Calculated properties

DFT (r2SCAN) predicts that a Rh interstitial in titanium (P6_3/mmc, no. 194) has a magnetic moment of Rh of 0 μB, a relaxation volume of 15.4 Å³ and a shortest Rh-Ti distance of 2.31 Å. DFT (r2SCAN) gives diffusion of interstitial Rh in hafnium diboride (P6/mmm, no. 191) a magnetic moment of Rh (in the lowest state) of 0 μB, a relaxation volume (in the lowest state) of 28.5 Å³, a shortest Rh-B distance (in the lowest state) of 2.02 Å and a shortest Rh-Hf distance (in the lowest state) of 2.62 Å.